According to LDA, MgCdZnO3 in Cm has a mean electron mass of 0.18 electron masses. At the LDA level, the (100) surface of TiPtSiGe in Pmn21 (5.5 Å film) (remark: doubtful: it includes the strain energy of another functional's geometry) shows a surface energy of 1.85 J/m². According to r2SCAN, the (010) surface of NaNO2 in Imm2 (13.6 Å film) has an ionization potential of 6.60 eV. According to LDA, a 2D sheet of α-zirconium nitride bromide (thickness 1 layer) has a mean electron mass of 0.28 electron masses. At the r2SCAN level, In incorporated on the Sn sublattice (In_Sn) (next to 3 Au and 3 Cu) in Au3CuSn4 in P-3m1 (1 out of 16) shows a substitution energy of -0.32 eV. According to rSCAN, a neutral missing Bi atom (V_Bi) in TlBi2 in P6/mmm (36-atom supercell) has a density of states within about 0.4 eV of the Fermi level of 0.421 states/eV per atom. According to PBEsol, the (110) facet of c-boron nitride (film thickness 8.9 Å) has an electron affinity of 4.47 eV. As measured, BN (cubic, F-43m) has an electron affinity of -0.3 eV. At the PBE+D3(BJ) level, P incorporated on the S sublattice (P_S) in HfSSe in P-3m1 (1 out of 8) (remark: doubtful) shows a net spin moment of the cell of 0.165 μB and a largest spin moment on one atom of 0.018 μB. According to r2SCAN, P incorporated on the Si sublattice (P_Si) (site 2 of 2) in 4H-carborundum (+1.2% biaxial strain in the (0001) plane, 1/16 doping) has a calculated widest gap near the Fermi level of 2.147 eV and a calculated gap between filled and empty levels of 0.000 eV. Experiment gives undoped SiC (4H, P63mc) a band gap of 3.26 eV (300 K). At the r2SCAN+SOC level, Hg incorporated on the Al sublattice (Hg_Al) in Ga3AlAsP2Sb in Aem2 (1 out of 4) (remark: doubtful: it includes the strain energy of another functional's geometry) shows a substitution energy of 1.76 eV. According to PBE+D3(BJ), a sheet of β-MgCl2 in P-3m1 (3 layers) has a mean distance to the nearest neighbour of 2.501 Å and a height between the outermost atoms of 14.46 Å. According to PBE, the (10-10) facet of hexagonal cadmium(II) telluride (film thickness 4.0 Å) has an ionization potential of 5.38 eV. Measurements on CdTe (F-43m) find an ionisation energy of 5.8 eV. At the PBEsol level, the (11-20) surface of InGa2Sb2As in P3m1 (4.3 Å film) shows an electron affinity of 3.82 eV. At the PET-OMat-S (machine-learned potential) level, Sb incorporated on the Si sublattice (Sb_Si) in Ge3SiO8 in Cmmm (1 out of 4) shows a substitution energy of 4.31 eV. At the PBEsol level, the (110) facet of InGaN2 in I-42d (film thickness 6.8 Å) shows an electron affinity of 4.52 eV. At the r2SCAN level, a neutral H interstitial in AlB2-type MnB2 in P6/mmm (24-atom cell) shows a density of states within about 0.4 eV of the Fermi level of 0.233 states/eV per atom, a spin polarisation near the Fermi level of 5.35 %, a net spin moment of the cell of 0.272 μB and a largest spin moment on one atom of 3.049 μB. At the PET-OMat-S (machine-learned potential) level, the (110) surface of Cd2V2O7 in C2/m (5.4 Å film) shows a surface energy of 0.38 J/m². At the rev-vdW-DF2 level, a sheet of alpha-PbO in P4/nmm (5 layers) shows a calculated band gap of 1.51 eV. When bulk PbO (litharge (α, tetragonal), P4/nmm) is measured, the band gap is 1.9 eV. At the PBE level, NiCu2Al4 in R3m shows a density of states within about 0.4 eV of the Fermi level of 0.442 states/eV per atom. According to LDA, Hg incorporated on the Al sublattice (Hg_Al) (site 1 of 2) in Sc3GaAl2N6 in P1 (1 out of 4) (remark: doubtful: the moment doesn't fit the electron count, so bands are partly filled on this k-mesh) has a net spin moment of the cell of 0.875 μB and a largest spin moment on one atom of 0.344 μB. At the GLLB-SC level, the (10-10) surface of wurtzite SiGe in P63mc (13.6 Å film, hydrogen-capped) shows a calculated band gap of 1.17 eV. Experiment gives Si0.5Ge0.5 (alloy, amorphous) an optical gap of 1.43 eV (film, hydrogenated a-Si,Ge:H, about 50 at.% Ge, magnetron sputtered, Tauc plot). At the EAM (force field) level, Pd2Au3 in C2/m shows a volume of 16.1 Å³ per atom. At the rSCAN level, the (001) facet of LiScO2 (lithium scandium oxide) in P41212 (film thickness 9.9 Å) shows an ionization potential of 5.29 eV. According to LDA, the (11-20) facet of θ-tantalum(III) nitride (film thickness 7.3 Å) has a work function of 4.65 eV. As measured, TaN (phase not stated) has a work function of 4.3 eV (film, approximate, gate metal).